Calculated properties

Within r2SCAN meta-GGA, keutschite (AgCu<sub>2</sub>AsS<sub>4</sub>) is found to have a mean phonon frequency (Ag) of 71 cm-1, a mean phonon frequency (Cu) of 110 cm-1, a mean phonon frequency (As) of 200 cm-1 and a mean phonon frequency (S) of 249 cm-1.

rhombohedral Mg<sub>2</sub>GaSbO<sub>6</sub> in R3, No. 146 (calculated at 300 K) was studied in r2SCAN meta-GGA, where its lattice thermal conductivity within one 100 nm grain (a) equals 6.7 W/(m K), its lattice thermal conductivity within one 100 nm grain (b) equals 6.7 W/(m K) and its lattice thermal conductivity within one 100 nm grain (c) equals 7.0 W/(m K).

Ca2InN in Cmcm was studied in HSE06 + SOC, where its undoped conductivity over relaxation time (300 K) equals 140 ×10¹⁸ per Ω m s, its undoped conductivity over relaxation time (600 K) equals 140 ×10¹⁸ per Ω m s and its undoped conductivity over relaxation time (900 K) equals 140 ×10¹⁸ per Ω m s.

Within r2SCAN meta-GGA, SrAl2As2O7 in R32 is found to have a mean on site force constant (Sr) of 86 N/m, a mean on site force constant (Al) of 471 N/m, a mean on site force constant (As) of 423 N/m and a mean on site force constant (O) of 266 N/m.

Within r2SCAN meta-GGA, monoclinic BiTeO<sub>4</sub> in Cc, No. 9 (remark: signs depend on the cell's orientation) is found to have a piezoelectric stress coefficient (e31) of 0.00 C/m², a piezoelectric stress coefficient (e32) of -0.22 C/m², a piezoelectric stress coefficient (e33) of -2.05 C/m² and a piezoelectric stress coefficient (e35) of -0.86 C/m².

Within r2SCAN meta-GGA, monoclinic LaTaN<sub>3</sub> in Cm, No. 8 is found to have a largest shear thickness coupling k2 of 23.4 %, a largest clamped film e31f of 2.73 C/m² and a largest harvesting figure of 21.2 GPa.

Within r2SCAN+rVV10, TlNdTe2 in R-3m is found to have a mean on site force constant (Tl) of 25 N/m, a mean on site force constant (Nd) of 90 N/m and a mean on site force constant (Te) of 68 N/m.

Within r2SCAN and HSE06, trigonal Rb<sub>2</sub>RhF<sub>6</sub> in P-3m1, No. 164 is found to have a static dielectric constant of 5.8.

orthorhombic ZnBeTe<sub>2</sub> in Pmn2<sub>1</sub>, No. 31 was studied in r2SCAN+rVV10 and r2SCAN (remark: signs depend on the cell's orientation), where its piezoelectric strain coefficient (d15) equals 3.4 pC/N, its piezoelectric strain coefficient (d24) equals -2.2 pC/N, its piezoelectric strain coefficient (d31) equals 1.1 pC/N, its piezoelectric strain coefficient (d32) equals -1.5 pC/N and its piezoelectric strain coefficient (d33) equals 0.2 pC/N.

orthorhombic V<sub>3</sub>O<sub>4</sub>F<sub>2</sub> in Pmn2<sub>1</sub>, No. 31 was studied in PBEsol+U (remark: signs depend on the cell's orientation), where its piezoelectric strain coefficient (d15) equals -3.1 pC/N, its piezoelectric strain coefficient (d24) equals -0.7 pC/N, its piezoelectric strain coefficient (d31) equals 1.2 pC/N, its piezoelectric strain coefficient (d32) equals 0.5 pC/N and its piezoelectric strain coefficient (d33) equals -1.4 pC/N.

Within r2SCAN meta-GGA, trigonal LaSiBO<sub>5</sub> in P3<sub>1</sub>, No. 144 (calculated at 600 K) is found to have a lattice thermal conductivity within one 100 nm grain (a) of 1.5 W/(m K), a lattice thermal conductivity within one 100 nm grain (b) of 1.5 W/(m K) and a lattice thermal conductivity within one 100 nm grain (c) of 3.2 W/(m K).

Conduction electrons in orthorhombic TlPbI<sub>3</sub> in Cmcm, No. 63 was studied in r2SCAN + SOC, where its Seebeck coefficient at 600 K (doping 1e+18 per cm³) equals -456 μV/K, its Seebeck coefficient at 600 K (doping 1e+19 per cm³) equals -263 μV/K, its Seebeck coefficient at 600 K (doping 1e+20 per cm³) equals -107 μV/K and its Seebeck coefficient at 600 K (doping 1e+21 per cm³) equals -71 μV/K.